Simulation summary

[GW (G0W0@PBEsol)] silicon carbide (space group P-6m2), uniaxial strain ∥ [1-100]: -1%: calculated band gap = 2.55 eV [measured: unstrained SiC (6H, P63mc): band gap = 3.03 eV (0 K, indirect)]
[LDA] Ni₂CoSi₆ (space group P-3m1) (remark: doubtful: it includes the strain energy of another functional's geometry): formation energy = -0.52 eV per atom
[PBEsol] AlRuSc₂O₆ (space group P4/mmm): cell volume per atom = 10.4 Å3/atom
[rVV10] NiCoFe₂ (space group Fm-3m), under 6 GPa: net spin moment = 1.90 Bohr magnetons per atom
[MACE-MPA-0 (machine-learned potential)] Ge5S3Se2 (space group Imm2): cell volume per atom = 21.6 Å3/atom
[PBE+U] Cr₄Mn₇MgO₁₆ (space group C2): net spin moment = 0.18 Bohr magnetons per atom
[PBEsol] SiGe (space group Imm2), uniaxial strain ∥ [100]: -1.6%: longest center-to-vertex distance in the Ge coordination polyhedron = 2.424 Å, avg. transverse strain ε_T = 0.322 %
[MACE-MPA-0 (machine-learned potential)] Nb₂BiNaO₆ (space group P4mm): elastic stiffness c11 = 183.9 GPa, elastic stiffness c12 = 107.2 GPa, elastic stiffness c13 = 84.89 GPa, elastic stiffness c33 = 230.6 GPa, elastic stiffness c44 = 24.05 GPa